Simulation summary

Q: What does r²SCAN give for NiThSi(103) (#109) (non-spin-polarized)?
A: The surface energy σ is 1.6 J m⁻².

Task: estimate the r²SCAN result for the (110) surface of Co7PtSi16 (Fm-3m) (no spin).
Answer: surface energy σ 1.8 J m⁻²

Q: What does r²SCAN give for the (231) surface of NbNi4 (I4/m) (no spin)?
A: The surface energy σ is 2.5 J m⁻².

Task: estimate the r²SCAN result for ScNd2Si2(211) (#127).
Answer: surface energy σ 1.3 J m⁻²